First-principles data

ZrBa4As4 (P42/nmc) was studied in r2SCAN+rVV10, where its mass-specific isochoric heat capacity at 298 K equals 0.232 J/g·K. Ta6S (C2/c) (at 600 K) was studied in r2SCAN, where its 50% quantile of the κ_L-weighted phonon frequency distribution for a 100 nm grain size equals 62 1/cm and its 90% quantile of the κ_L-weighted phonon frequency distribution for a 100 nm grain size equals 172 1/cm. Within r2SCAN + spin-orbit coupling, Ca5As4 (Cmce) (remark: The undoped crystal's own electrons and holes change the coefficient by 10 μV/K or more up to 10¹⁹ per cm³ at 600 K and up to 10²⁰ at 900 K, and the second set's often at heavier doping and lower temperature too. Those values, of which some even have their sign reversed, hang on the gap, and on giving electrons and holes the same relaxation time. r2SCAN usually makes a gap too narrow. HSE06 gives these bands a gap of 0.80 eV) is found to have a S_a (undoped, 300 K) of 491 μV K⁻¹, a S_a (undoped, 600 K) of 310 μV K⁻¹, a S_a (undoped, 900 K) of 244 μV K⁻¹, an undoped thermopower at 300 K with ∇T along b of -78 μV K⁻¹, an undoped thermopower at 600 K with ∇T along b of -106 μV K⁻¹ and an undoped thermopower at 900 K with ∇T along b of -120 μV K⁻¹. Within r2SCAN, Ba5Tm8Zn4O21 (I4/m) is found to have a mass-specific isochoric heat capacity at 298 K of 0.303 J/g·K. Within r2SCAN, Nb3Ge2 (P4/mbm) is found to have a relative increase in electrical resistivity with temperature at 300 K of 0.36 % per K, a 77 K resistivity of 10 μΩ cm, a 300 K resistivity of a 8 nm line along the most conductive of the three axes of 65 μΩ cm, a current-weighted carrier mean free path ℓ (300 K) of 2.7 nm, a Drude scattering time τ at 300 K of 5.5 fs and a Wiedemann–Franz electronic thermal conductivity at 300 K of 11 W m⁻¹ K⁻¹. calcite-type AlBO3 (R-3c) was studied in r2SCAN, where its phonon free energy F_ph(50 K) equals 115 meV/atom, its phonon free energy F_ph(100 K) equals 114 meV/atom, its phonon free energy F_ph(200 K) equals 112 meV/atom, its phonon free energy F_ph(298 K) equals 105 meV/atom, its phonon free energy F_ph(600 K) equals 56 meV/atom and its phonon free energy F_ph(1000 K) equals -56 meV/atom. Within r2SCAN + spin-orbit coupling, electrons in Li(H2SeO3)(HSeO3) (Pc) is found to have a thermopower S with 1e+18 carriers/cm³ at 300 K of -624 μV K⁻¹, a thermopower S with 1e+19 carriers/cm³ at 300 K of -426 μV K⁻¹, a thermopower S with 1e+20 carriers/cm³ at 300 K of -234 μV K⁻¹ and a thermopower S with 1e+21 carriers/cm³ at 300 K of -80 μV K⁻¹. Within r2SCAN, NiPdGe (P4/nmm) is found to have an average linear CTE at 100 K of 8.3 ×10⁻⁶ K⁻¹, an average linear CTE at 200 K of 11.3 ×10⁻⁶ K⁻¹, an average linear CTE at 300 K of 12.2 ×10⁻⁶ K⁻¹, an average linear CTE at 400 K of 12.5 ×10⁻⁶ K⁻¹, an average linear CTE at 500 K of 12.7 ×10⁻⁶ K⁻¹ and an average linear CTE at 700 K of 12.8 ×10⁻⁶ K⁻¹. Electrons as charge carriers in cesium hexafluorosilicate (Cs2SiF6) (Fm-3m) was studied in r2SCAN + spin-orbit coupling, where its (S²σ/τ)_max at T = 300 K equals 3.0 ×10¹⁰ W/(m K² s), its (S²σ/τ)_max at T = 600 K equals 8.3 ×10¹⁰ W/(m K² s) and its (S²σ/τ)_max at T = 900 K equals 15 ×10¹⁰ W/(m K² s). Hg6Si2O7 (C2/m) (300 K) was studied in r2SCAN, where its κ_lat (a axis) equals 2.7 W m⁻¹ K⁻¹, its κ_ph ∥ b equals 0.89 W m⁻¹ K⁻¹ and its c-axis lattice thermal conductivity equals 0.81 W m⁻¹ K⁻¹. Within r2SCAN + spin-orbit coupling, ZnCu2SiTeS3 (Cm) (remark: The undoped crystal's own electrons and holes change the coefficient by 10 μV/K or more up to 10¹⁸ per cm³ at 900 K, and the second set's often at heavier doping and lower temperature too. Those values hang on the gap, and on giving electrons and holes the same relaxation time. r2SCAN usually makes a gap too narrow. HSE06 gives these bands a gap of 1.84 eV) is found to have an undoped thermopower S at 600 K with relaxation time inversely proportional to the DOS of -944 μV K⁻¹ and an undoped thermopower S at 900 K with relaxation time inversely proportional to the DOS of -625 μV K⁻¹. VScLa2O6 (P21/c) was studied in r2SCAN+U, where its energy above hull (E_hull) equals 5 meV/atom and its calculated density equals 6.12 g/cm3. Within r2SCAN+rVV10, SnIn2Te4 (I-4) (remark: without LO-TO splitting) is found to have a highest-frequency Γ mode without LO–TO splitting of 176 1/cm. Electrons as charge carriers in ZnCaSrSbAs (Cmc21) was studied in HSE06 + spin-orbit coupling, where its (S²σ/τ)_max at T = 300 K equals 4.0 ×10¹⁰ W/(m K² s), its (S²σ/τ)_max at T = 600 K equals 11 ×10¹⁰ W/(m K² s) and its (S²σ/τ)_max at T = 900 K equals 23 ×10¹⁰ W/(m K² s). Within HSE06 + spin-orbit coupling, AuAgTe4 (P2/c) is found to have a Seebeck coeff. (intrinsic, 3rd most conductive direction, 300 K) of 64 μV K⁻¹, a Seebeck coeff. (intrinsic, 3rd most conductive direction, 600 K) of 40 μV K⁻¹ and a Seebeck coeff. (intrinsic, 3rd most conductive direction, 900 K) of 28 μV K⁻¹. V2MgO5 (Cmcm) was studied in r2SCAN+U, where its square root of the a-axis mean-square displacement of O at 298 K equals 0.118 Å, its root mean square displacement (RMSD) of O along the crystallographic b axis at 298 K equals 0.095 Å and its rms vibrational amplitude of oxygen in the c direction at 298 K equals 0.087 Å.